First-principles data

ScMnFe4 (F-43m, no. 216) | DFT-r2SCAN | volume per atom 14.0 Å3/atom